At the r2SCAN level, pyrite-type MgSe2 [Pa-3] shows an effective mass of electrons of 0.78 m_e.
At the r2SCAN+rVV10 level, Rb2Re3Se6 [C2/c] shows an effective mass of electrons of 1.90 m_e.
According to r2SCAN+rVV10, C8H16BrCoN4O5 [P21/m] has an effective mass of electrons of 15.00 m_e.
According to r2SCAN+rVV10, BaAg2SiTeS3 [Cm] has an effective mass of electrons of 0.24 m_e.
At the r2SCAN+U level, BaMnF4 [I4/mcm] shows an effective mass of electrons of 0.65 m_e.
According to r2SCAN, Nd3UO6Cl3 [P63/m] has an effective mass of electrons of 5.80 m_e.
At the r2SCAN+rVV10 level, RbVSe2 [Fddd] shows an effective mass of electrons of 7.00 m_e.
At the r2SCAN level, K2AgGa3F12 [R-3m] shows an effective mass of electrons of 0.58 m_e.
At the r2SCAN+U+rVV10 level, Rb2VI4Cl2 [C2/m] shows an effective mass of electrons of 4.70 m_e.
At the r2SCAN level, K2Cr2O7 [C2/c] shows an effective mass of electrons of 16.00 m_e.
According to r2SCAN+U, CaMn2SnO6 [R3] has an effective mass of electrons of 2.00 m_e.
At the r2SCAN+U level, MnSb2O6Te [C2/c] shows an effective mass of electrons of 0.84 m_e.